Computed values

Q: What does LAK on r²SCAN geometries give for a Ga atom (bonded to 4 O at 1.83 to 1.87 Å) in amorphous In-Ga-Zn oxide (In:Ga:Zn = 4:2:3) (defect-free, quenched sample 5) (remark: such values missed their lab check; a learned potential made the glass)?
A: The ⁷¹Ga quadrupolar coupling constant C_Q is -8.9 MHz.

Q: What does a mean-field microkinetic model on optB88-vdW//rev-vdW-DF2 (worse than guessing on published processes) give for thermal ALD of TiAl on Al-terminated γ-TiAl(110) from Ti(C6H6)2, then Al(N(CH3)2)3, then H2 (doses: 10 Pa for 2 s then 100 Pa for 10 s then 100 Pa for 10 s, with 5 s purges) (remark: this model missed its lab check; the model has no sink for the precursor's carbon, so any that stays limits growth; saturation is unsure, as dense layers rebuild the surface; no growth of TiAl, with solid TiC favoured; that may be false, as this functional puts deposition too far uphill; the lack of growth may be false, as a ligand can't leave in the model)?
A: The net number of Al atoms deposited per unit area per cycle at 100 °C is 0.00 atoms/nm², the net number of Ti atoms deposited per unit area per cycle at 100 °C is 0.00 atoms/nm², the net number of Al atoms deposited per unit area per cycle at 200 °C is 0.00 atoms/nm² and the net number of Ti atoms deposited per unit area per cycle at 200 °C is 0.00 atoms/nm².

Task: estimate the rev-vdW-DF2 result for subsurface interstitial H under the Si-terminated tetragonal MoSi2(112) surface (the most weakly bound atom of an adsorbed layer of 9.7 H atoms/nm² (8 per cell), with the others left on the surface, most stable site 2.15 to 4.3 Å deep).
Answer: greatest distance moved by a host atom under the combined influence of the cell's H atoms 0.59 Å and E_strain of the host lattice (whole cell, due to all H atoms) 0.72 eV

Task: estimate the scalar-relativistic r²SCAN result for a neutral Cr atom interacting with a neutral Ba atom in vacuum (spin-polarized (unrestricted), lowest state found).
Answer: expectation value of S² at a separation of 1.3 Å 1.00, expectation value of S² at a separation of 1.4 Å 1.00, expectation value of S² at a separation of 1.5 Å 1.00, expectation value of S² at a separation of 1.6 Å 1.00, expectation value of S² at a separation of 1.8 Å 2.23 and expectation value of S² at a separation of 2 Å 6.25

Task: estimate the optB88-vdW//rev-vdW-DF2 result for the reaction Si2H6* + Cl* → SiH3SiH2* + HCl* on Si-terminated ZrSi2(021) (axes c < a < b) (remark: not checked against measurements; a pose with a barely broken bond is lower).
Answer: reaction energy with each species adsorbed separately 0.68 eV

Task: estimate the r2SCAN result for an Ir-for-Ti substitution (Ir_Ti) in orthorhombic titanium disilicide (Fddd, orthorhombic) (a shortest, b intermediate, c longest).
Answer: point-defect relaxation volume from a 192-site supercell calculation -5.1 Å3, minimum interatomic distance between the defect atom and Si 2.54 Å and Q_Bader(Ir), defect atom -1.30 e

Q: What does ωB97M-V/C-PCM//B3LYP-D4 give for the transformation of CH3C(O)OOH plus SiH2(OH)(GeH3) into CH3COOH plus SiH2(OH)(OGeH3) under aqueous conditions (undissociated solutes at 1 mol L⁻¹ in pure water, no explicit solvent molecules) (remark: checked against only a few measurements)?
A: The ΔG_rxn at 25 °C is -460.0 kJ/mol.

Q: What does rev-vdW-DF2 give for C2H5/Ni(111) (remark: this method missed its lab check)?
A: The formation energy (reference species: CH4(g), H2(g)) is 1.07 eV.

Q: What does r2SCAN give for hexagonal silicon nitride (P63/m, hexagonal) (isostructural with β-Si3N4, uniaxial deformation normal to the (11-20) plane, Poisson contraction not allowed)?
A: The volume change at 18% tensile strain is 18.0 %, the volume change at 20% tensile strain is 19.9 %, the volume change at 21% tensile strain is 21.0 %, the volume change at 21.8% tensile strain is 21.8 %, the volume change at 22.5% tensile strain is 22.5 % and the volume change at 24% tensile strain is 24.0 %.

Q: What does r²SCAN + SOC give for tetragonal Ta2CrB2 (P4/mbm, tetragonal) (cell and coordinates from the r²SCAN meta-GGA)?
A: The ρ₀λ product along a (constant mean free path approximation) is 37.6 ×10⁻¹⁶ Ω m², the resistivity–mean free path product for transport along c, constant-λ approximation is 23.9 ×10⁻¹⁶ Ω m² and the ρλ (constant λ, from direction-averaged σ) is 31.6 ×10⁻¹⁶ Ω m².

Task: estimate the LC-ωPBE-D3(BJ)/SMD//B3LYP-D4 with no outer waters result for the aqueous conversion of [Ce(H3SiO4)(H2O)7]³⁺ (square antiprismatic, singlet, ligand bound by 1 O, protonated at O ×3) to [Ce(H3SiO4)(H2O)6]³⁺ (capped octahedral, singlet, ligand bound by 1 O, protonated at O ×3) (balanced by liquid water; ligand, in any protonation state: silicate) (remark: not checked against measurements).
Answer: standard Gibbs energy change at 25 °C 7.9 kJ/mol

Task: estimate the rev-vdW-DF2//r²SCAN+rVV10 result for the reaction SiH4(g) + Cl* → H* + SiH3Cl(g) (exchange with a surface group; the two bonds swap partners) at a surface Si atom on Cl-passivated Si(001)-(2×1) with −1.5% biaxial in-plane strain (2.29 nm² surface cell) (remark: not checked against measurements).
Answer: reactant adsorption energy (negative if bound) -0.13 eV, E_rxn (separated products vs. separated reactants) 0.00 eV and E_rxn with the gaseous product still adsorbed, relative to the separated reactants 0.20 eV

Task: estimate the LDA result for rutile-structured TiO2 with Ti-site Zr substitution (5 in 8 f.u.) (one quasi-random cell, stress-free, space group Imm2, the ideal rutile cell's axes a ≤ b, single domain at 0 K and fixed strain) (remark: the same calculation in r2SCAN+rVV10 missed its lab check; the cell is polar, so this may be a frozen ferroelectric's response; undoped rutile TiO2 comes out much too soft).
Answer: minimum principal static relative permittivity 38.7, middle eigenvalue of the static dielectric tensor 52.7 and largest principal static dielectric constant 54.3

Q: What does ωB97M-V/SMD//B3LYP-D4 give for the fifth transition state in the aqueous cleavage of the Si-N bond of Si(NH2)2F-NHSiH3 (a cluster model of silicon nitride) by HF2⁻ (4 further explicit waters, etchant at 1 mol/L, associative path; at this point: H transfer)?
A: The bond order (Wiberg) of the Si–N linkage to the departing fragment is 0.38, the IAO charge on the central Si atom is 1.85 e and the intrinsic atomic orbital (IAO) charge of the departing nitrogen is -0.92 e.

Task: estimate the rev-vdW-DF2//r²SCAN+rVV10 result for the reaction [C4H9S]* + HfI4 → I* + [C4H9S]HfI3 at a full inhibitor layer of butanethiol (bound by BuSH → C4H9S* + ½ H2; 5.7 per nm²) on clean ruthenium (0001) surface (1.57 nm² supercell) (remark: not checked against measurements; the separated products may be too high).
Answer: reaction energy including product desorption, relative to the separated reactants 0.19 eV

Task: estimate the r²SCAN+rVV10 result for the etch step (*Ge)2(*SiH)GeH + HF(g) → (*Ge)(*SiH)GeHF + *GeH (HF breaking the Ge-Ge back bond) on Si0.5Ge0.5(100) 2×1 with a single H bonded to each dimer atom (1.22 nm² surface cell) (remark: this method missed its lab check on barriers; one random arrangement of the alloy).
Answer: intrinsic activation energy (relative to the adsorbed reactant) 1.70 eV, energy of the TS referenced to the separated reactants 1.47 eV, reverse barrier 1.17 eV and overall activation energy, taken as the largest climb from any state to a later one 1.70 eV